First-principles data

Within rev-vdW-DF2, an adlayer of CoCp on Co/Si-terminated CoSi(100) (1.56 nm² cell) (remark: not checked against measurements; the program warned about an electronic state) is found to have an average formation energy per adsorbate with respect to solid Co, CH$_4$ gas and H$_2$ gas, 1.3 adsorbates/nm² of 4.28 eV and an average formation energy per adsorbate with respect to solid Co, CH$_4$ gas and H$_2$ gas, 4.5 adsorbates/nm² of 5.32 eV.
The reaction O(surface) + 2 HCl(g) → 2 Cl(surface) + H2O(g) on initially bare a-Al$_2$O$_3$ after replacement of 5.4 O/nm² with Cl (2 Cl per O replaced) (periodic surface cell, 1.11 nm² in area) was studied in (RPA+rSE)@PBEsol//r²SCAN+rVV10 (remark: not checked against measurements; a rebuilt layer, which a real surface needn't reach; one patch of a glass that a learned potential made), where its mean ΔE$_{rxn}$ from zero up to this coverage equals -0.67 eV.
Within PBE0-D3(BJ)/SMD//B3LYP-D4, the aqueous cleavage of the Si-O bond of Si(OH)2-O in the ring Si(OH)2O(Si(OH)2O)2 (a cluster model of strained SiO2) by HF with H3O⁺ (1 M pre-complexed etchant, +3 explicit H2O, associative route) (remark: this method missed its lab check; the change with temperature is unreliable) is found to have a decadic logarithm of the Eyring–Polanyi rate per bond in s⁻¹ at 80 °C with the pre-formed etchant complex at 1 mol dm⁻³ of 3.6.
Within HSE06-D3//r²SCAN+rVV10, Hf(OEt)4 adsorbed on Si(100)-(2×1), with one H on each dimer atom (undissociated, 0.42 molecules/nm²) (remark: not checked against measurements; counts from the monomer, though the vapour can be largely dimers) is found to have an energy of adsorption, negative when adsorption is favorable of -0.77 eV.
Within r²SCAN with HSE06 band edges, Cl incorporated on the O sublattice (ClO) in α-TeO$_2$ (chemical potentials referenced to the elemental phases) (remark: not checked against measurements) is found to have a midgap formation energy of 1.75 eV and a stable charge state q at midgap E$_F$ of 1 e.
wurtzite-type GaN with zinc substituted on 16.7% and silicon on 16.7% of the cation sites ((0001) film, biaxial strain ε = -2%, one Ga$_{32}$Zn$_8$Si$_8$N$_{48}$ quasirandom cell, no domain walls) was studied in r²SCAN+rVV10, where its clamped-ion piezoelectric coefficient e33 equals -0.90 C/m2, its internal-strain part of the piezoelectric stress constant e33 equals 1.42 C/m2 and its elastic stiffness coefficient C33, clamped-ion contribution equals 521 GPa.
Within rev-vdW-DF2, the InMe3/Mo(110) adsorption system with no coadsorbates (coverage 0.89 per nm², reacted: split into InCH3 (on Mo) and 2 × CH3 (on Mo), 2 In-C bonds opened) (remark: the same calculation in r2SCAN+rVV10 missed its lab check; other products may be lower) is found to have an E$_{ads}$ for reactive adsorption from the gas phase (negative if exothermic) of -4.01 eV.
w-Al$_{0.75}$Sc$_{0.25}$N with 6.25% Zr and 2.08% compensating vacancies on the cation sublattice ((0001) epitaxial film, -2% biaxial strain, alloy modeled by one Al$_{32}$Sc$_{12}$Zr$_3$N$_{48}$ SQS) was studied in DFT (r2SCAN) (remark: the same calculation in r2SCAN+rVV10 missed its lab check), where its ion-clamped dielectric constant perpendicular to c equals 5.00 and its ion-clamped dielectric constant parallel to c equals 5.26.
Within r²SCAN+rVV10, the reaction MoO2Br2 → MoO2Br* + Br* on bare Pt(111) (1.07 nm² cell) (remark: not checked against measurements; its electronic state is in doubt) is found to have a reaction energy before product desorption, relative to the separated reactants of -2.46 eV.
Within DFT (r2SCAN), a silicon dangling bond with back bonds to two silicon atoms and one oxygen atom near the interface of HfO$_2$/nitrided SiO$_2$ on (001) silicon (0.4 Å into the Si from interface 4, the lower (001) face of Si against SiO2, total charge 0, reaction: Si• + H2 → Si-H + H) (remark: one path at one site in one model; the released atom ends up bonded, not free; more than one step, with one saddle converged; only H's modes are counted; the same calculation in HSE06 missed its lab check) is found to have a ZPE correction to the forward barrier (H) of -0.106 eV, a ZPE correction to the forward barrier (D) of -0.075 eV, a ΔE$_{ZPE}$,rev (H) of -0.208 eV, a ΔZPE‡_rev (D) of -0.147 eV, a zero-point energy contribution to ΔE of reaction, with hydrogen of 0.102 eV and a zero-point energy correction to the reaction energy, with deuterium of 0.072 eV.
Within HSE06-D3(BJ)//r²SCAN+rVV10, the etch step (*Ge)(*Si)GeCl2 + HCl(g) → (*Si)GeCl3 + *GeH (HCl breaking the Ge-Ge back bond; once the site has reacted with 1 Cl2) on Cl/Si$_{0.5}$Ge$_{0.5}$(100)-(2×1) at a coverage of one Cl on each dimer atom (at the Ge that starts bonded to Cl at 2.18, Cl at 2.27, Si at 2.44 and Ge at 2.52 Å, whose 2.52 Å bond breaks, 1.22 nm² cell) (remark: not checked against measurements; includes the strain of a crowded layer; one random arrangement of the alloy) is found to have an adsorption energy of the pre-reaction complex (negative if exothermic) of -0.17 eV and an energy change on forming the product from the separated reactants of -0.30 eV.
wurtzite-type AlN with calcium substituted on 16.7% and zirconium on 16.7% of the cation sites ((0001) film, biaxial strain ε = +3%, one Al$_{32}$Ca$_8$Zr$_8$N$_{48}$ quasirandom cell, no domain walls) was studied in r²SCAN+rVV10 (remark: not checked against measurements), where its elastic constant C$_{11}$ equals 242 GPa, its elastic constant C$_{12}$ equals 112 GPa, its elastic constant C$_{13}$ equals 106 GPa, its elastic constant C$_{33}$ equals 171 GPa and its elastic constant C$_{44}$ equals 97 GPa.
Within LAK on r²SCAN geometries, an H atom (of a hydroxyl; nearest O at 0.991 and 1.64 Å; its O has Zn at 1.92 Å (which has 4 O), In at 2.06 Å (5 O)) at interstitial H (charge -1; as a hydroxyl; nearest metals Zn at 2.4 Å, Ga at 2.5 Å, In at 2.5 Å, In at 3.0 Å and Ga at 3.2 Å) in amorphous InGaZnO_x (In/Ga/Zn molar ratio 2/2/1) (remark: such values missed their lab check, which had only other elements; a learned potential made the glass; it may ionize in a larger cell; metals trap two of the electrons, and in HSE06 such forms are almost never as stable as charge +1) is found to have a ²H quadrupole coupling constant C_Q of 0.207 MHz and an asymmetry parameter η of the electric field gradient tensor of 0.09.
Within DFT (r2SCAN), a Ga atom (neighbours O at 1.80, 1.91, 1.94 and 1.95 Å; nearest metal Zn at 2.79 Å; 2.25 Å from the defect) at an O vacancy holding two H (charge +1; as two H on metals; the missing O was bonded to 2 In, 1 Ga and 1 Zn; nearest metals Ga at 1.7 Å, Zn at 2.0 Å, In at 2.6 Å, In at 2.9 Å and Ga at 3.1 Å) in low-density a-InGaZnO$_4$ (ρ = 5.53 g/cm³) (remark: a learned potential made the glass; the structure isn't a minimum in HSE06; this form is never the stable one in HSE06) is found to have a s-like net spin within the atom's PAW radius of -0.004 electrons, a p-projected spin density integrated over the atomic PAW sphere of 0.002 electrons and a spin-up minus spin-down d occupation in the atom's PAW sphere of 0.009 electrons.
A Ga atom (with a share of the trapped electrons; neighbours O at 1.89, 1.94, 1.95 and 2.07 Å; nearest metal In at 2.75 Å; 1.75 Å from the defect) at an O vacancy (charge 0; the missing O was bonded to 1 In and 2 Ga; nearest metals In at 1.6 Å, Ga at 1.7 Å, Ga at 2.1 Å, Ga at 3.5 Å and Ga at 3.7 Å) in amorphous In-Ga-Zn oxide (In:Ga:Zn = 1:2:1) was studied in DFT (r2SCAN) (remark: not checked against measurements; a learned potential made the glass; with the core hole its sign may differ), where its initial-state chemical shift of the Ga 1s binding energy from its mean in the defect-free film equals 0.14 eV and its defect-induced initial-state shift in the Ga 1s binding energy of the same atom equals 0.20 eV.
Within r²SCAN+rVV10, the polar o-phase of Hf$_{0.5}$Zr$_{0.5}$O$_2$ (Pca2_1) with Si substituting 6.25% of the cations and 3.12% of the O sites left vacant without charge compensation (cell relaxed to zero stress, single Hf$_{15}$Zr$_{15}$Si$_2$O$_{62}$ SQS, all units switched together via the tetragonal structure) (remark: the polar phase is strongly distorted) is found to have a volume per cation at the transition state of 33.45 Å³ and a computed VBM–CBM gap (at the transition state) of 1.4 eV.
a two-atom system of uncharged Na and Mn in free space (lowest-energy state found, classical scattering from the repulsive branch, as a function of c.m. collision energy) was studied in scalar-relativistic PBE0 (remark: not checked against measurements), where its momentum-transfer cross section at 100 eV equals 2.81 Å², its momentum-transfer cross section at 300 eV equals 1.51 Å², its momentum-transfer cross section at 1000 eV equals 0.697 Å² and its momentum-transfer cross section at 3000 eV equals 0.319 Å².
The band of the C-C stretch of CH3 bonded to C (mixed with the wag of CH2 bonded to C and Si; one mode per cell) at the reacting site after the step O-H* + Si(nPr)(OMe)3 → O-Si(nPr)(OMe)2* + MeOH on amorphous SiO$_2$ surface model (OH coverage = 4.1 nm⁻²) (computational cell 1.5 nm² in area) was studied in r²SCAN+rVV10 (remark: such values missed their lab check in r2SCAN+rVV10; one small patch, and a learned potential made the glass; the product may have lower forms), where its wave number (harmonic) equals 1047 cm⁻¹ and its vibrational wavenumber in the harmonic approximation with hydrogen exchanged for deuterium equals 866 cm⁻¹.
the HI adsorbate on Ir(111) was studied in optB88-vdW//rev-vdW-DF2 (remark: the same calculation in rev-vdW-DF2 missed its lab check; some starts fell apart, so it may be short-lived), where its E$_{ad}$ (negative = bound) equals -0.70 eV.
Within RPBE, the Σ51 (117)[1-10] symmetric tilt grain boundary in CsCl-type RhAl (remark: not checked against measurements) is found to have a σ$_{GB}$ (grain boundary energy) of 1.124 J m-2.
Within r²SCAN on HSE06 geometries, P incorporated on the O sublattice (PO) in beta-Ga$_2$O$_3$ (charge +2, spin 1/2, on the O site with 3 Ga at a mean 1.91 Å, about C1 symmetry, nucleus: O with 4 Ga at 1.89 to 2.14 Å, 3.03 Å from the atom with the most spin) (remark: this charge is never the stable one; in a test radical the isotropic part was over 25% off the all-electron value) is found to have a ¹⁷O A$_{iso}$ of -20.5 MHz and a ¹⁷O anisotropic hfi parameter (A∥ − a)/2 of -7.19 MHz.
the gas-phase dissociation NiCl2(OMe2)⁺ → NiCl(OMe2)⁺ + Cl was studied in ωB97M-V//ωB97X-D3(BJ) (remark: not checked against measurements; a ground state's spin is unsure; spin-contaminated), where its 0 K dissociation energy equals 1.21 eV.
Interstitial Cu in NiSi2 (Fm-3m) was studied in RPBE + defect scattering theory (remark: not checked against measurements; the real crystal may never be dilute in its defects; may not be converged with the cell's size), where its Δρ$_0$/c in the dilute limit equals 3.21 μΩ cm per at.%.
Within a collision-limit estimate on ωB97M(2)//PBE0-D3(BJ), the gas-phase reaction SeMe(OMe) → SeMe + OMe (remark: not checked against measurements) is found to have a log10 of an upper bound on the high-pressure rate constant in s⁻¹ at 200 °C of -7.2, a log10 of an upper bound on the high-pressure rate constant in s⁻¹ at 300 °C of -2.8 and a log10 of an upper bound on the high-pressure rate constant in s⁻¹ at 400 °C of 0.2.
Within r²SCAN+rVV10, an unsupported (101) nanosheet comprising 8 cationic layers of orthorhombic Pca21-HfO$_2$ (c-axis polarization, substitution of 2 F for one O on both sides of the slab (3 per side, cell area 36 Å²)) (remark: not checked against measurements; it may have no barrier to the lower form; only metastable) is found to have an average Bader charge per cation in cation layer 1 from the P+ surface of 2.69 e, an average Bader charge per cation in cation layer 2 from the P+ surface of 2.70 e, an average Bader charge per cation in cation layer 3 from the P+ surface of 2.66 e, an average Bader charge per cation in cation layer 4 from the P+ surface of 2.66 e, an average Bader charge per cation in cation layer 5 from the P+ surface of 2.66 e and an average Bader charge per cation in cation layer 6 from the P+ surface of 2.68 e.
Within DFT (r2SCAN), an O atom (bonded to 4 In; 3.98 Å from the defect) at an O vacancy (charge 0; the missing O was bonded to 3 In; nearest metals In at 1.9 Å, In at 2.5 Å, In at 2.5 Å, In at 3.1 Å and In at 3.3 Å) in amorphous In-Zn oxide (In:Zn = 5:1) (remark: not checked against measurements; a learned potential made the glass; it may ionize in a larger cell; with the core hole its sign may differ) is found to have an initial-state chemical shift of the O 1s binding energy from its mean in the defect-free film of 0.04 eV and a defect-induced initial-state shift in the O 1s binding energy of the same atom of 0.00 eV.
Within rev-vdW-DF2 with spin-orbit coupling, a 4-layer stack of BN in Ab Ca Bc Cb stacking (sites lettered from the bottom, anions in capitals) (remark: not checked against measurements) is found to have a layer 1 contribution to the CBM (layers counted from the bottom) of 36 %, a layer 2 contribution to the CBM (layers counted from the bottom) of 38 %, a layer 3 contribution to the CBM (layers counted from the bottom) of 21 % and a layer 4 contribution to the CBM (layers counted from the bottom) of 5 %.
a short-circuited metal-insulator-metal stack (metal: Pt(111), insulator: wurtzite Al$_{0.67}$Sc$_{0.33}$N(0001)) (8 cation planes thick, ordered alloy with zigzag chains of the rarer cation, fcc Pt strained to fit the film, abrupt single-domain model, with Al in place of all the outermost cations at its top interface) was studied in PBEsol on r²SCAN+rVV10 geometries (remark: not checked against measurements), where its shift in the average of the top and bottom electron barriers on switching the polarization from down to up equals -0.23 eV and its [E(P↑) − E(P↓)]/A equals 0.13 J m-2.
Within r²SCAN on r²SCAN+rVV10 geometries, one NO molecule in amorphous SiCN:H dielectric whose H atomic fraction is 39% (represented by Si$_{36}$N$_{22}$C$_{28}$H$_{54}$) (most stable site in a single supercell, center 2.64 Å from the nearest unperturbed host atom, shortest guest–host distance d(N–H) = 2.39 Å) (remark: not checked against measurements; the glass is a bond-switching model; the search can miss sites where the gas takes an electron or reacts) is found to have an insertion energy (from the gas phase, negative when bound) of -0.12 eV.
Within dielectric-dependent range-separated hybrid r²SCAN, an adatom of C on free-standing monolayer 1T-SnS2 (remark: the same atoms are lower as another defect; such values missed their lab check) is found to have a (0/-) CTL above the VBM of 3.15 eV, a (0/-) CTL below the CBM of 0.44 eV and a (0/-1) charge transition level relative to the vacuum level of -4.88 eV.
Within PBEsol ΔSCF on HSE06 geometries, an N atom (bonded to 1 H at 1.04 Å, 2 Si at 1.78 to 1.89 Å and 1 Ga at 2.17 Å; 1.5 Å into the amorphous Si3N4 from the interface at the metal face (0001) of Al0.25Ga0.75N) in a stack of Si3N4 on the polar faces of Al0.25Ga0.75N (remark: atoms' shifts narrowly missed their lab check; one small model of the interface; includes this model's interface dipole) is found to have a N 1s core-level shift with respect to the mean binding energy in the Al$_{0.25}$Ga$_{0.75}$N interior of 1.25 eV, an initial-state N 1s binding-energy shift with respect to the average line position in the Al$_{0.25}$Ga$_{0.75}$N interior of 0.75 eV and a final-state term of ΔE$_B$(N 1s) relative to the mean line in the Al$_{0.25}$Ga$_{0.75}$N interior of 0.50 eV.
the gas-phase dissociative electron attachment e⁻ + Ni(OH)(acac) → Ni(acac) + OH⁻ (acac: acetylacetonato) was studied in B2GP-PLYP-D3(BJ)//ωB97X-D3(BJ) (remark: not checked against measurements), where its thermodynamic threshold energy at 0 K equals 1.33 eV.